Calculated properties

Ru (0001) deposited on CaTiO3 (100); r2SCAN+rVV10 (remark: this method failed a lab check: a work of adhesion's change between two substrates); work of separation: 1.35 J/m²; work of adhesion (at most twice the metal's surface energy): 1.35 J/m²; contact angle: 126 degrees
Pnma GeS(100) on P-421m AgYTe2(101); r2SCAN+rVV10; work of separation: 0.36 J/m²; shortest distance across: 2.71 Å; interface dipole: -0.59 eV
Pm-3m Pd3Sn(110) on R-3m Bi(0001); r2SCAN+rVV10; work of separation: 2.04 J/m²; shortest distance across: 2.78 Å; contact potential: 0.19 eV
Cmcm Sr2Ta2O7(010) on R-3m Sr2NBr(10-14); r2SCAN+rVV10; work of separation: 0.91 J/m²; shortest distance across: 2.50 Å; interface dipole: 0.31 eV
monoclinic Ni3Sn4 (001)/tetragonal PbClF (001) stack; r2SCAN+rVV10 (remark: this method failed a lab check: work of separation); work of separation: 0.42 J/m²
InSe (0001) (P63/mmc)/tetragonal Sr2ZnN2 (110) stack; r2SCAN+rVV10; work of separation: 0.39 J/m²; shortest distance across: 3.20 Å; interface dipole: 0.97 eV
cubic NbC (100)/β-MoTe2 (001) stack; r2SCAN+rVV10; work of separation: 0.86 J/m²; shortest distance across: 2.90 Å; contact potential: -1.09 eV
Fe(110) on In2O3(110) (bixbyite structure); r2SCAN+rVV10 (remark: this method failed a lab check: a work of adhesion's change between two substrates); work of separation: 2.30 J/m²; work of adhesion (at most twice the metal's surface energy): 2.30 J/m²; contact angle: 101 degrees
Cu3Au (111) deposited on SrO-terminated SrTiO3 (001); r2SCAN+rVV10 (remark: this method failed a lab check: a work of adhesion's change between two substrates); work of separation: 0.80 J/m²; work of adhesion (at most twice the metal's surface energy): 0.80 J/m²; contact angle: 120 degrees
TaCoTe2 in bilayer form; r2SCAN+rVV10 (remark: this method failed a lab check: work of separation); work of separation: 0.384 J/m²
tetragonal Ga2AsP (112) [zincblende (110)]/rhombohedral MoS2 (0001) stack; r2SCAN+rVV10; work of separation: 0.26 J/m²; shortest distance across: 3.36 Å; interface dipole: -0.11 eV
hexagonal Zr (0001)/cubic Ca (111) stack; r2SCAN+rVV10; work of separation: 1.90 J/m²; shortest distance across: 3.17 Å; contact potential: 1.25 eV
hexagonal close-packed Os (10-10)/zircon-type NbBO4 (110) stack; r2SCAN+rVV10 (remark: this method failed a lab check: work of separation); work of separation: 1.97 J/m²
monoclinic K2PaF7 (11-1)/tetragonal Cu2WS4 (001) stack; r2SCAN+rVV10; work of separation: 0.19 J/m²; shortest distance across: 3.10 Å; interface dipole: -0.10 eV
Pm-3m LaSn3(100) on C2/c Y2MoO6(100); r2SCAN+rVV10 (remark: this method failed a lab check: work of separation); work of separation: 1.33 J/m²
cubic YPd3 (100)/tetragonal SrGa4 (112) stack; r2SCAN+rVV10; work of separation: 2.92 J/m²; shortest distance across: 2.46 Å; contact potential: 1.06 eV